Calculated properties

PBE gives zinc-blende GaP [F-43m] (on the lattice of AlP) a hole effective mass mh* harmonically averaged over directions of 0.199 m_0. As measured, unstrained GaP (cubic, F-43m) has a hole mass of 0.6 m_e.
LAK gives YSc4GaN6 [P4mm] (at 6 GPa) a calculated direct gap Eg,dir of 0.541 eV.
SevenNet-0 (machine-learned potential) predicts that MnFeCo [P3m1] has an atomic volume of 10.8 Å³ per atom.
PBE predicts that Cu4Hf3Ge2 [P-62m] (+3.6% uniaxial strain along [11-20], other dimensions held) has a DOS within ~0.2 eV of EF of 0.373 states/eV per atom.